Calculated properties

Calculations on monoclinic CaGe₄HfRu₄ [C2/m, #12] (sheared by +2.4% between the [001] and [010] axes) with GGA-PBEsol yield a density of states within about 0.2 eV of the Fermi level of 0.539 states/eV per atom. Calculations on Ru2NbVN4 [Cm] (+2.4% biaxial strain in the (001) plane) with rev-vdW-DF2 yield a density of states within about 0.2 eV of the Fermi level of 0.563 states/eV per atom. With LAK, we obtain for tetragonal CuFPSn [P4/mmm, #123] a density of states within about 0.2 eV of the Fermi level of 0.130 states/eV per atom. Calculations on trigonal SSe₅Sn₃ [P3m1, #156] (fixed Pt₃SSe₅ cell) with PBE+D3(BJ) yield a density of states within about 0.2 eV of the Fermi level of 0.258 states/eV per atom. With r²SCAN, we obtain for SnGe [Pmm2] (-2% uniaxial strain along [010]) (remark: doubtful) a density of states within about 0.2 eV of the Fermi level of 0.064 states/eV per atom. With GGA-PBE, we obtain for rhombohedral CHfNNb [R3m, #160] (+3% [11̄00] uniaxial strain, lateral dimensions fixed) a density of states within about 0.2 eV of the Fermi level of 0.354 states/eV per atom, a mean Fermi velocity of 6.319 10⁵ m/s, an energy relative to the unstrained cell of 15.78 meV/atom and a uniaxial stress, positive in tension of 13.89 GPa. With LAK, we obtain for rhombohedral CoNiSi₄ [R3̄m, #166] ((0001) in-plane biaxial strain of +3%) a density of states within about 0.2 eV of the Fermi level of 0.180 states/eV per atom. With r²SCAN, we obtain for rhombohedral CSi₃ [R3m, #160] a density of states within about 0.2 eV of the Fermi level of 0.133 states/eV per atom. Calculations on a two-dimensional crystal of zirconium ditelluride (fixed TiTe₂ cell) with revPBE yield a density of states within about 0.2 eV of the Fermi level of 0.463 states/eV per atom. With PW91, we obtain for B20 NiSi [P213] (+1.2% biaxial strain in the (001) plane) a density of states within about 0.2 eV of the Fermi level of 0.330 states/eV per atom. Calculations on HfRhGe [P-62m] (+2% uniaxial strain along [0001]) with LDA yield a density of states within about 0.2 eV of the Fermi level of 0.595 states/eV per atom, an energy relative to the unstrained cell of 2.853 meV/atom and a uniaxial stress, positive in tension of 3.125 GPa. With GGA-PBE, we obtain for tetragonal NbO₆Pb₂Zr [P4/mmm, #123] (sheared by +3.6% between the [110] and [001] axes) (remark: doubtful: the cells may differ in a second way, such as a distortion that only some of them made, so their differences needn't come from the stated change) a density of states within about 0.2 eV of the Fermi level of 0.310 states/eV per atom. With LDA, we obtain for hexagonal CrS₄V [P6̄m2, #187] ((0001) in-plane biaxial strain of +0.75%) a density of states within about 0.2 eV of the Fermi level of 0.489 states/eV per atom and a largest spin moment on one atom of 0.000 μB. With r2SCAN+rVV10, we obtain for In2BNAs2 [P3m1] (at 4.5 GPa) a density of states within about 0.2 eV of the Fermi level of 0.239 states/eV per atom. With WC, we obtain for tetragonal C₂HfNb [P4/mmm, #123] a density of states within about 0.2 eV of the Fermi level of 0.298 states/eV per atom and a mean Fermi velocity of 7.073 10⁵ m/s. With GGA-PBE, we obtain for hexagonal MoN₂V [P6̄m2, #187] ((0001) in-plane biaxial strain of -1.5%) a density of states within about 0.2 eV of the Fermi level of 0.486 states/eV per atom.